DFT results

formula	space group	functional	remark	formation energy from the elements [eV atom⁻¹]	experimental value
LuAu2In2	I4/mmm	PBEsol	-	-0.43	-
orthorhombic cesium strontium iodide CsSrI3	Cmcm	PBEsol	-	-1.85	-
tetragonal lanthanum platinum oxide La2PtO2	I4/mmm	SevenNet-l3i5 (machine-learned potential)	-	-2.50	-
tetragonal Ti3RuPd4 intermetallic	P4/mmm	r²SCAN+D3(BJ)-ATM	-	-0.68	-
tetragonal La3In2 intermetallic	I4/mmm	AM05	-	-0.39	-
monoclinic Cu2In intermetallic	C2/c	r²SCAN+rVV10	-	0.04	Cu2In (η, P63/mmc): formation enthalpy = -24 kJ/mol
orthorhombic MoAl2 intermetallic	Cmmm	r²SCAN	-	-0.20	-
AgScIrPt	F-43m	HSE06	-	-0.51	-
FrScSe2	P63/mmc	r²SCAN+D3(BJ)	-	-1.82	-
ScAgCuIn	F-43m	PBEsol	-	-0.33	-
rhombohedral Ta4Mo intermetallic	R-3m	MACE-MPA-0 (machine-learned potential)	-	-0.07	-
tetragonal WPtNi intermetallic	P4/nmm	PBEsol	-	-0.10	-
monoclinic K2CaGe2S4	C2/m	PBEsol	-	-1.08	-
In3Ga3AlSb7	R3m	r²SCAN	-	-0.22	-
tetragonal Mg2GeSiP4	I-4	HSE06	-	-0.44	-
rhombohedral potassium copper fluoride KCuF2	R-3m	PBEsol	-	-1.87	-
Sr2ZrAlO6	Fm-3m	PBEsol	-	-3.06	-
tetragonal gold copper aluminum selenide AuCuAl2Se4	I-4	r²SCAN	-	-0.66	-
tetragonal MnFe2Ni3 intermetallic	P4/mmm	LDA	doubtful: it includes the strain energy of another functional's geometry	0.17	-
rhombohedral Ca2PdPt3 intermetallic	R-3m	r²SCAN	-	-0.95	-
rhombohedral LaIrCuZn intermetallic	R3m	PBEsol	-	-0.35	-
orthorhombic TaCu2 intermetallic	Fmmm	LDA	-	0.10	-
tetragonal Hf2ZrCN2	I4mm	PBEsol	-	-1.64	-
hexagonal niobium molybdenum silicide NbMoSi	P-62m	MS2	-	-0.49	-